First-principles data

At the r2SCAN level, FeBi2 (space group I4/mcm) shows a magnetization M of 0.00 μ_B/atom.